platinum (Pt) (Fm-3m), unsupported 0.68-nm-thick nanosheet with (111) faces, made, thickness: 3 atomic layers, top-side adsorbate: ordered O at 7.5 atoms/nm², temperature: 300 K, transport direction: [10-1] / r²SCAN on rescaled PBEsol geometries (remark: not checked against measurements) / G_ball/W 8.35 G₀/nm / ballistic electrical conductance divided by cross-section area 0.947 ×10¹⁵ S/m² / ballistic conductance per unit area normalised by its bulk value 0.466 / σ/σ_bulk in the constant relaxation time approximation with τ = τ_bulk 0.293 / ballistic conductance ratio G/G_clean (same crystallographic direction) 0.525
the aqueous cleavage of the Si-O bond of Si(CH2CH2CF3)(OH)2-OSiH3 (a cluster model of a low-k film or a silane's monolayer) by water, 3 further explicit waters, in pure water, associative path / PBE0-D3(BJ)/SMD//B3LYP-D4 (remark: this method missed its lab check; in ωB97M-V/SMD it lies below a neighboring minimum, so is no barrier from that side) / Gibbs activation energy ΔG‡ of TS1 measured from the separate reactants (2 H transfers with formation of the Si-O bond, 25 °C) 94.6 kJ mol⁻¹ / ΔG_TS2 (Si-O breaking + H transfer, T = 25 °C, relative to the free reactants) 91.9 kJ mol⁻¹
gallium arsenide (GaAs) (F-43m), lithium interstitial at the Ga-core 90-degree Shockley partial, Burgers vector 1/6⟨112⟩, line along ⟨110⟩, glide plane (111), core structure: glide set, with the double-period reconstruction, one defect per 16.0 Å of line / HSE06 on r²SCAN geometries (remark: the same calculation in r2SCAN missed its lab check in Si; includes the potential of a charged line, which depends on the cell) / defect–dislocation interaction energy at defect charge q = +1, with attraction counted as positive 0.59 eV
TS of the ligand exchange MoOF4(g) + TiCl4(g) → MoOClF3(g) + TiCl3F(g), singlet PES / ωB97X-D3(BJ) / length of the breaking Mo–F bond 1.93 Å / Mayer bond order of the scissile molybdenum–fluorine bond 0.56 / length of the breaking Ti–Cl bond 2.23 Å / Mayer bond order of the scissile titanium–chlorine bond 0.95 / distance between the Mo and Cl atoms of the bond being made 3.13 Å / Mayer bond order (MBO) of the Mo–Cl bond being formed 0.22
Rh(CH2CHCH2)(CO)2* scission to Rh(CH2CCH2)(CO)2* + H* on Si-terminated RhSi (011) (MnP structure type, axis convention b < a < c) precovered by 7.6 I nm⁻², simulation cell of 1.58 nm² in the surface plane / RPBE//rev-vdW-DF2 (remark: an adsorbed state may be short-lived; the reactant is unbound in this method, so this means little) / Ea from the adsorbed reactant 3.24 eV
amorphous ternary oxide containing indium and zinc in a mole ratio of 5 to 1, O atom (bonded to 2 In and 2 Zn; 3.51 Å from the defect) at interstitial H (charge -1; as H on metal; nearest metals Zn at 1.8 Å, In at 2.0 Å, In at 3.3 Å, In at 3.3 Å and In at 3.4 Å) / r2SCAN meta-GGA (remark: such values missed their lab check; a learned potential made the glass; usually not the lowest form at this charge) / oxygen-17 quadrupolar coupling C_Q 3.99 MHz / EFG asymmetry parameter η 0.38
a-In–Ga–Zn–O with cation ratio In:Ga:Zn = 1:3:6, O atom (bonded to 2 Ga and 1 Zn; 2.77 Å from the defect) at an O vacancy holding one H (charge +1; as H on metal; the missing O was bonded to 2 Ga and 2 Zn; nearest metals Zn at 1.8 Å, Ga at 1.9 Å, Ga at 2.4 Å, Zn at 2.4 Å and Ga at 3.5 Å) / HSE06 on r²SCAN geometries (remark: such values missed their lab check; a learned potential made the glass) / oxygen-17 quadrupolar coupling C_Q 3.88 MHz
pristine Rh(111) slab, band of the antisymmetric Rh-O stretch of O bonded to C and three Rh (mixed with the skeletal bend at Rh bonded to O and 9 Rh; the lower in wavenumber of 2 such; one mode per cell) at the reacting site before the step OMe* + H* → MeOH (earlier: MeOH dissociates at a bond to H), lateral cell size 1.0 nm² / r²SCAN+rVV10 (remark: not checked against measurements) / IIR per cell (E ⊥ surface) 0.0 km/mol